{"compound": "CaThI6", "space_group": "C2/m", "method": "r2SCAN+D3(BJ)", "calculated band gap Eg [eV]": 3.04}
{"compound": "ScTi5W2Zn4", "space_group": "I4/mmm", "method": "PET-OMat-S (machine-learned potential)", "average volume per atom [A^3/atom]": 16.5}
{"compound": "HfNb3AuIn", "space_group": "P1", "method": "HSE06", "E_f [eV atom⁻¹]": -0.15}
{"compound": "V4NbGe4", "space_group": "I4/m", "method": "r²SCAN", "lowest optical-branch frequency at the BZ center (negative for an imaginary mode) [1/cm]": -102.6}
{"compound": "LaScSi", "space_group": "I4/mmm", "method": "r²SCAN", "average volume per atom [A^3/atom]": 25.5}
{"compound": "CsNaPdH2", "space_group": "I4mm", "system": "-1.5% biaxial strain in the (001) plane", "method": "r2SCAN+D3(BJ)-ATM", "strain energy [meV per atom]": 1.245, "average of the two in-plane principal stresses (tension taken as positive) [GPa]": -0.623}
{"compound": "MgCuGaSe3", "space_group": "Cm", "method": "LDA", "remark": "doubtful: it includes the strain energy of another functional's geometry", "E_f [eV atom⁻¹]": -0.68}
{"compound": "Sn2GeSi9", "space_group": "P3m1", "system": "+2.4% uniaxial strain along [0001], other dimensions held", "method": "r²SCAN", "⟨dNN⟩ [Å]": 2.436, "shortest Sn nearest-neighbour distance [Å]": 2.526, "maximum distance from Sn to its first-shell neighbors [Å]": 2.653}